Formula, Space group, Theory, Total magnetic moment per atom [Bohr magnetons per atom]
Bi2FeO6Ru, C2/m, hybrid DFT (HSE06), 0.6